{"compound": "Ta5NbC6", "space_group": "P2/m, no. 10", "system": "P_C (site 3 of 4), with 8.33% phosphorus", "method": "TPSS", "electronic density of states near the Fermi level (within about 0.4 eV) [states/eV per atom]": 0.295}
{"compound": "LaWB4", "space_group": "Cmmm, no. 65", "method": "r2SCAN meta-GGA", "electronic density of states near the Fermi level (within about 0.4 eV) [states/eV per atom]": 0.093}
{"compound": "GaAlNP", "space_group": "P2221", "method": "DFT-LDA", "remark": "doubtful", "electronic density of states near the Fermi level (within about 0.4 eV) [states/eV per atom]": 0.058}
{"compound": "LiAgSnAs2", "space_group": "P-4m2, no. 115", "method": "r2SCAN meta-GGA", "electronic density of states near the Fermi level (within about 0.4 eV) [states/eV per atom]": 0.125}